First-principles data

Crystal; System; Method; Remark; Result
amorphous mixed oxide of indium, gallium and zinc in the atomic proportions 4:2:3; O atom (bonded to 2 In and 2 Zn at 2.02 to 2.14 Å), quenched structure 6, no defects; LAK on r²SCAN geometries; "such values missed their lab check; a learned potential made the glass"; C_Q (e²qQ/h) of ¹⁷O -2.59 MHz
low-density non-crystalline InGaZnO4 (mass density 5.53 g/cm³); "O atom (bonded to 2 In and 1 Ga; 3.36 Å from the defect) at an O vacancy holding two H (charge 0; as two H on metals; the missing O was bonded to 2 In and 2 Zn; nearest metals In at 2.0 Å, Zn at 2.2 Å, In at 2.3 Å, Zn at 2.5 Å and Zn at 3.5 Å)"; r²SCAN; "such values missed their lab check; a learned potential made the glass"; "C_Q (e²qQ/h) of ¹⁷O 3.87 MHz; quadrupole asymmetry parameter η 0.25"
amorphous mixed oxide of indium, gallium and zinc in the atomic proportions 5:1:3; "O atom (bonded to 4 In; 3.89 Å from the defect) at an O vacancy holding two H (charge +2; as one H on metal and a hydroxyl; the missing O was bonded to 3 In and 1 Ga; nearest metals Ga at 1.8 Å, In at 2.3 Å, In at 2.3 Å, In at 2.3 Å and In at 3.5 Å)"; r²SCAN; "such values missed their lab check; a learned potential made the glass"; "C_Q (e²qQ/h) of ¹⁷O 2.84 MHz; quadrupole asymmetry parameter η 0.70"
amorphous In-Ga-Zn oxide (In:Ga:Zn = 10:1:1); "O atom (bonded to 4 In; to 3 In without the defect; 3.98 Å from the defect) at an O vacancy holding one H (charge -1; as H on metal; the missing O was bonded to 3 In and 1 Zn; nearest metals In at 1.7 Å, In at 2.0 Å, In at 2.3 Å, In at 3.5 Å and In at 3.9 Å)"; r²SCAN; "such values missed their lab check; a learned potential made the glass; it may ionize in a larger cell; metals trap two of the electrons, and in HSE06 such forms are almost never as stable as charge +1"; "C_Q (e²qQ/h) of ¹⁷O 2.31 MHz; quadrupole asymmetry parameter η 0.63"